{"formula": "corundum (aluminum(III) oxide)", "case": "mercury atom occupying an aluminum lattice site, net spin 0 μB at charge -1 and 1 μB at charge -2", "xc": "DD-r2SCAN", "remark": "such values missed their lab check", "Franck–Condon shift dFC in charge state -1, from the geometry of charge state -2 [eV]": 1.47, "mean number of phonons emitted (Huang–Rhys factor) on relaxing in charge state -1 from the charge -2 geometry": 28, "1D effective phonon energy ħΩ, charge -1, -1/-2 CCD [meV]": 45, "Franck–Condon shift dFC in charge state -2, from the geometry of charge state -1 [eV]": 1.41, "mean number of phonons emitted (Huang–Rhys factor) on relaxing in charge state -2 from the charge -1 geometry": 28, "1D effective phonon energy ħΩ, charge -2, -1/-2 CCD [meV]": 42}
{"formula": "hafnium zirconate (HfZrO4)", "sg": "Pc, No. 7", "case": "carbon atom occupying an oxygen lattice site, on the O site with 2 Hf + 2 Zr neighbours at a mean 2.19 Å, net spin 1 μB at charge -1 and 0 μB at charge -2", "xc": "r2SCAN", "remark": "one charge is never the lowest (negative U); such values missed their lab check", "Franck–Condon shift dFC in charge state -1, from the geometry of charge state -2 [eV]": 0.94, "mean number of phonons emitted (Huang–Rhys factor) on relaxing in charge state -1 from the charge -2 geometry": 26, "1D effective phonon energy ħΩ, charge -1, -1/-2 CCD [meV]": 29, "Franck–Condon shift dFC in charge state -2, from the geometry of charge state -1 [eV]": 0.97, "mean number of phonons emitted (Huang–Rhys factor) on relaxing in charge state -2 from the charge -1 geometry": 26, "1D effective phonon energy ħΩ, charge -2, -1/-2 CCD [meV]": 30}
{"formula": "monoclinic hafnium(IV) oxide", "case": "defect pair of a scandium atom occupying a hafnium lattice site and copper in an interstitial position, net spin 0 μB at charge 0 and 1 μB at charge -1, in a metastable form at charge 0", "xc": "DD-r2SCAN", "remark": "one charge is never the lowest (negative U); from an extrapolated curve; such values missed their lab check", "Franck–Condon shift dFC in charge state -1, from the geometry of charge state 0 [eV]": 1.11, "mean number of phonons emitted (Huang–Rhys factor) on relaxing in charge state -1 from the charge 0 geometry": 32}
{"formula": "3C-carborundum", "sg": "F-43m, No. 216", "case": "zinc atom occupying a silicon lattice site, net spin 1 μB at charge -1 and 0 μB at charge -2", "xc": "DD-r2SCAN", "remark": "such values missed their lab check", "Franck–Condon shift dFC in charge state -1, from the geometry of charge state -2 [eV]": 0.36, "mean number of phonons emitted (Huang–Rhys factor) on relaxing in charge state -1 from the charge -2 geometry": 6.8, "1D effective phonon energy ħΩ, charge -1, -1/-2 CCD [meV]": 45, "Franck–Condon shift dFC in charge state -2, from the geometry of charge state -1 [eV]": 0.43, "mean number of phonons emitted (Huang–Rhys factor) on relaxing in charge state -2 from the charge -1 geometry": 7.3, "1D effective phonon energy ħΩ, charge -2, -1/-2 CCD [meV]": 53}
{"formula": "h-BN", "sg": "P63/mmc", "case": "N on B's site, net spin 0 μB at charge +2 and 1 μB at charge +1", "xc": "DD-r2SCAN", "remark": "such values missed their lab check", "Franck–Condon shift dFC in charge state +2, from the geometry of charge state +1 [eV]": 0.51, "mean number of phonons emitted (Huang–Rhys factor) on relaxing in charge state +2 from the charge +1 geometry": 3.9, "1D effective phonon energy ħΩ, charge +2, +2/+1 CCD [meV]": 117, "Franck–Condon shift dFC in charge state +1, from the geometry of charge state +2 [eV]": 0.54, "mean number of phonons emitted (Huang–Rhys factor) on relaxing in charge state +1 from the charge +2 geometry": 4.2, "1D effective phonon energy ħΩ, charge +1, +2/+1 CCD [meV]": 120}
{"formula": "cubic carbon (C)", "sg": "Fd-3m, No. 227", "case": "carbon self-interstitial, net spin 1 μB at charge -1 and 0 μB at charge -2, in a metastable form at charge -2", "xc": "DD-r2SCAN", "remark": "one charge would lose its carrier to a band; such values missed their lab check", "Franck–Condon shift dFC in charge state -1, from the geometry of charge state -2 [eV]": 0.06, "mean number of phonons emitted (Huang–Rhys factor) on relaxing in charge state -1 from the charge -2 geometry": 0.58, "1D effective phonon energy ħΩ, charge -1, -1/-2 CCD [meV]": 97, "Franck–Condon shift dFC in charge state -2, from the geometry of charge state -1 [eV]": 0.05, "mean number of phonons emitted (Huang–Rhys factor) on relaxing in charge state -2 from the charge -1 geometry": 0.57, "1D effective phonon energy ħΩ, charge -2, -1/-2 CCD [meV]": 96}
{"formula": "wurtzite AlN", "sg": "P63mc", "case": "Ga on Al's site next to a vacancy of Al, net spin 2 μB at charge -1 and 1 μB at charge -2", "xc": "HISS", "remark": "such values missed their lab check", "Franck–Condon shift dFC in charge state -1, from the geometry of charge state -2 [eV]": 0.87, "mean number of phonons emitted (Huang–Rhys factor) on relaxing in charge state -1 from the charge -2 geometry": 13, "1D effective phonon energy ħΩ, charge -1, -1/-2 CCD [meV]": 59, "Franck–Condon shift dFC in charge state -2, from the geometry of charge state -1 [eV]": 0.90, "mean number of phonons emitted (Huang–Rhys factor) on relaxing in charge state -2 from the charge -1 geometry": 13, "1D effective phonon energy ħΩ, charge -2, -1/-2 CCD [meV]": 63}
{"formula": "zinc telluride (ZnTe)", "case": "hydrogen in an interstitial position, net spin 1 μB at charge 0 and 0 μB at charge -1", "xc": "HISS", "remark": "one charge is never the lowest (negative U); such values missed their lab check", "Franck–Condon shift dFC in charge state -1, from the geometry of charge state 0 [eV]": 1.77}
{"formula": "rutile SnO2", "sg": "P42/mnm", "case": "N on O's site, net spin 1 μB at charge +4 and 2 μB at charge +3, in a metastable form at charge +3", "xc": "r2SCAN", "remark": "it has rearranged away from the named sites; the same atoms are lower as another defect; one charge is never the lowest (negative U); such values missed their lab check", "Franck–Condon shift dFC in charge state +4, from the geometry of charge state +3 [eV]": 0.63, "mean number of phonons emitted (Huang–Rhys factor) on relaxing in charge state +4 from the charge +3 geometry": 18, "1D effective phonon energy ħΩ, charge +4, +4/+3 CCD [meV]": 24, "1D effective phonon energy ħΩ, charge +3, +4/+3 CCD [meV]": 14, "emission bandwidth at 0 K for hole capture by a center of charge +3 [eV]": 0.45}
{"formula": "gallium monoarsenide (GaAs)", "case": "defect pair of a nitrogen atom occupying an arsenic lattice site and an arsenic vacancy, net spin 0 μB at charge +1 and 1 μB at charge 0", "xc": "DD-r2SCAN", "remark": "one charge is never the lowest (negative U); such values missed their lab check", "Franck–Condon shift dFC in charge state +1, from the geometry of charge state 0 [eV]": 0.49, "mean number of phonons emitted (Huang–Rhys factor) on relaxing in charge state +1 from the charge 0 geometry": 34, "1D effective phonon energy ħΩ, charge +1, +1/0 CCD [meV]": 14, "Franck–Condon shift dFC in charge state 0, from the geometry of charge state +1 [eV]": 0.52, "mean number of phonons emitted (Huang–Rhys factor) on relaxing in charge state 0 from the charge +1 geometry": 35, "1D effective phonon energy ħΩ, charge 0, +1/0 CCD [meV]": 15}
{"formula": "gallium mononitride (GaN)", "case": "defect pair of an aluminum atom occupying a gallium lattice site and a lithium atom occupying a gallium lattice site, net spin 3 μB at charge +1 and 2 μB at charge 0", "xc": "r2SCAN", "remark": "the same atoms are lower as another defect; the spin is unsure; one charge would lose its carrier to a band; from an extrapolated curve; such values missed their lab check", "Franck–Condon shift dFC in charge state +1, from the geometry of charge state 0 [eV]": 0.24, "mean number of phonons emitted (Huang–Rhys factor) on relaxing in charge state +1 from the charge 0 geometry": 5.2}
{"formula": "anatase (titanium(IV) oxide)", "case": "scandium atom occupying a titanium lattice site, net spin 0 μB at charge +1 and 1 μB at charge 0", "xc": "DD-r2SCAN", "remark": "the same atoms are lower as another defect; the spin is unsure; may be a broken-symmetry spin state; from an extrapolated curve; such values missed their lab check", "Franck–Condon shift dFC in charge state +1, from the geometry of charge state 0 [eV]": 1.19, "mean number of phonons emitted (Huang–Rhys factor) on relaxing in charge state +1 from the charge 0 geometry": 27}
{"formula": "sinoite (disilicon dinitride oxide)", "case": "copper atom occupying a silicon lattice site, net spin 3 μB at charge 0 and 2 μB at charge -1", "xc": "r2SCAN", "remark": "such values missed their lab check", "Franck–Condon shift dFC in charge state 0, from the geometry of charge state -1 [eV]": 0.56, "mean number of phonons emitted (Huang–Rhys factor) on relaxing in charge state 0 from the charge -1 geometry": 11, "1D effective phonon energy ħΩ, charge 0, 0/-1 CCD [meV]": 35, "Franck–Condon shift dFC in charge state -1, from the geometry of charge state 0 [eV]": 0.59, "mean number of phonons emitted (Huang–Rhys factor) on relaxing in charge state -1 from the charge 0 geometry": 11, "1D effective phonon energy ħΩ, charge -1, 0/-1 CCD [meV]": 37}
{"formula": "zinc monoxide (ZnO)", "case": "defect pair of a sodium atom occupying a zinc lattice site and an oxygen vacancy, net spin 0 μB at charge +1 and 1 μB at charge 0", "xc": "HSE06", "remark": "one charge is never the lowest (negative U); such values missed their lab check", "Franck–Condon shift dFC in charge state +1, from the geometry of charge state 0 [eV]": 1.26, "mean number of phonons emitted (Huang–Rhys factor) on relaxing in charge state +1 from the charge 0 geometry": 77, "1D effective phonon energy ħΩ, charge +1, +1/0 CCD [meV]": 14, "1D effective phonon energy ħΩ, charge 0, +1/0 CCD [meV]": 15, "emission bandwidth at 0 K for hole capture by a center of charge 0 [eV]": 0.41}
{"formula": "elemental silicon (Si)", "case": "defect pair of a substitutional indium dopant and a substitutional selenium dopant, net spin 0 μB at charge +1 and 1 μB at charge 0", "xc": "r2SCAN", "remark": "such values missed their lab check", "Franck–Condon shift dFC in charge state +1, from the geometry of charge state 0 [eV]": 0.04, "mean number of phonons emitted (Huang–Rhys factor) on relaxing in charge state +1 from the charge 0 geometry": 2.8, "1D effective phonon energy ħΩ, charge +1, +1/0 CCD [meV]": 16, "Franck–Condon shift dFC in charge state 0, from the geometry of charge state +1 [eV]": 0.04, "mean number of phonons emitted (Huang–Rhys factor) on relaxing in charge state 0 from the charge +1 geometry": 2.6, "1D effective phonon energy ħΩ, charge 0, +1/0 CCD [meV]": 15}
{"formula": "m-zirconium(IV) oxide", "case": "strontium atom occupying a zirconium lattice site, net spin 0 μB at charge 0 and 1 μB at charge -1, in a metastable form at charge 0", "xc": "HISS", "remark": "one charge is never the lowest (negative U); from an extrapolated curve; such values missed their lab check", "Franck–Condon shift dFC in charge state 0, from the geometry of charge state -1 [eV]": 3.13, "mean number of phonons emitted (Huang–Rhys factor) on relaxing in charge state 0 from the charge -1 geometry": 52}
{"formula": "zinc-blende SiGe", "sg": "F-43m", "case": "Zn on Si's site, an ordered alloy, net spin 2 μB at charge 0 and 1 μB at charge -1", "xc": "r2SCAN", "remark": "the spin is unsure; depends on the cell's size; from an extrapolated curve; such values missed their lab check", "Franck–Condon shift dFC in charge state -1, from the geometry of charge state 0 [eV]": 0.02, "mean number of phonons emitted (Huang–Rhys factor) on relaxing in charge state -1 from the charge 0 geometry": 1.1}
{"formula": "aluminium arsenide (AlAs)", "case": "aluminum-on-arsenic antisite, net spin 2 μB at charge +2 and 3 μB at charge +1", "xc": "r2SCAN", "remark": "one charge is never the lowest (negative U); one charge would lose its carrier to a band; from an extrapolated curve; such values missed their lab check", "Franck–Condon shift dFC in charge state +2, from the geometry of charge state +1 [eV]": 0.21, "mean number of phonons emitted (Huang–Rhys factor) on relaxing in charge state +2 from the charge +1 geometry": 13}
{"formula": "bixbyite In2O3", "sg": "Ia-3", "case": "Se on O's site, net spin 1 μB at charge +3 and 0 μB at charge +2, in a metastable form at charge +3", "xc": "r2SCAN", "remark": "it has rearranged away from the named sites; one charge is never the lowest (negative U); one charge would lose its carrier to a band; from an extrapolated curve; such values missed their lab check", "Franck–Condon shift dFC in charge state +3, from the geometry of charge state +2 [eV]": 0.49, "mean number of phonons emitted (Huang–Rhys factor) on relaxing in charge state +3 from the charge +2 geometry": 18}
{"formula": "monoclinic gallium sesquioxide", "case": "selenium atom occupying an oxygen lattice site, on the O site with 4 Ga neighbours at a mean 2.01 Å, net spin 1 μB at charge +5 and 0 μB at charge +4", "xc": "r2SCAN", "remark": "it has rearranged away from the named sites; one charge is never the lowest (negative U); an unsure charge correction; one charge would lose its carrier to a band; from an extrapolated curve; such values missed their lab check", "Franck–Condon shift dFC in charge state +5, from the geometry of charge state +4 [eV]": 1.05, "mean number of phonons emitted (Huang–Rhys factor) on relaxing in charge state +5 from the charge +4 geometry": 31}
{"formula": "zinc-blende GaP", "sg": "F-43m", "case": "Sb on Ga's site, net spin 0 μB at charge +2 and 1 μB at charge +1", "xc": "HSE06", "remark": "such values missed their lab check", "Franck–Condon shift dFC in charge state +2, from the geometry of charge state +1 [eV]": 0.27, "mean number of phonons emitted (Huang–Rhys factor) on relaxing in charge state +2 from the charge +1 geometry": 10, "1D effective phonon energy ħΩ, charge +2, +2/+1 CCD [meV]": 26, "Franck–Condon shift dFC in charge state +1, from the geometry of charge state +2 [eV]": 0.26, "mean number of phonons emitted (Huang–Rhys factor) on relaxing in charge state +1 from the charge +2 geometry": 10, "1D effective phonon energy ħΩ, charge +1, +2/+1 CCD [meV]": 25}
{"formula": "monoclinic indium gallium zinc oxide (InGaZnO4)", "sg": "P2/m, No. 10", "case": "defect pair of a zinc-on-gallium antisite and a gallium vacancy, with its cations ordered, net spin 0 μB at charge -2 and 1 μB at charge -3, in a metastable form at charge -2", "xc": "HISS", "remark": "one charge is never the lowest (negative U); may be a broken-symmetry spin state; a lower electronic state was found; the pair isn't bound at some charges; such values missed their lab check", "Franck–Condon shift dFC in charge state -2, from the geometry of charge state -3 [eV]": 1.19, "mean number of phonons emitted (Huang–Rhys factor) on relaxing in charge state -2 from the charge -3 geometry": 42, "1D effective phonon energy ħΩ, charge -2, -2/-3 CCD [meV]": 24, "Franck–Condon shift dFC in charge state -3, from the geometry of charge state -2 [eV]": 1.46, "mean number of phonons emitted (Huang–Rhys factor) on relaxing in charge state -3 from the charge -2 geometry": 54, "1D effective phonon energy ħΩ, charge -3, -2/-3 CCD [meV]": 24}
{"formula": "tetragonal strontium titanium trioxide", "case": "rhenium atom occupying a titanium lattice site, net spin 0 μB at charge +3 and 1 μB at charge +2", "xc": "r2SCAN", "remark": "depends on the cell's size; may include a distortion of the host itself; such values missed their lab check", "Franck–Condon shift dFC in charge state +3, from the geometry of charge state +2 [eV]": 0.81, "mean number of phonons emitted (Huang–Rhys factor) on relaxing in charge state +3 from the charge +2 geometry": 15, "1D effective phonon energy ħΩ, charge +3, +3/+2 CCD [meV]": 41, "Franck–Condon shift dFC in charge state +2, from the geometry of charge state +3 [eV]": 0.72, "mean number of phonons emitted (Huang–Rhys factor) on relaxing in charge state +2 from the charge +3 geometry": 13, "1D effective phonon energy ħΩ, charge +2, +3/+2 CCD [meV]": 41}
{"formula": "cubic Y2O3", "sg": "Ia-3", "case": "Al on Y's site, on the Y site with 6 O neighbours at a mean 2.28 Å, net spin 0 μB at charge 0 and 1 μB at charge -1", "xc": "r2SCAN", "remark": "such values missed their lab check", "Franck–Condon shift dFC in charge state 0, from the geometry of charge state -1 [eV]": 1.22, "mean number of phonons emitted (Huang–Rhys factor) on relaxing in charge state 0 from the charge -1 geometry": 32, "1D effective phonon energy ħΩ, charge 0, 0/-1 CCD [meV]": 33, "1D effective phonon energy ħΩ, charge -1, 0/-1 CCD [meV]": 32}
{"formula": "alpha-quartz silicon(IV) oxide", "sg": "P3_221, No. 154", "case": "defect pair of a phosphorus atom occupying a silicon lattice site and a phosphorus atom occupying a silicon lattice site, net spin 1 μB at charge +1 and 0 μB at charge 0", "xc": "HSE06", "remark": "one charge is never the lowest (negative U); such values missed their lab check", "Franck–Condon shift dFC in charge state +1, from the geometry of charge state 0 [eV]": 2.01, "Franck–Condon shift dFC in charge state 0, from the geometry of charge state +1 [eV]": 2.44}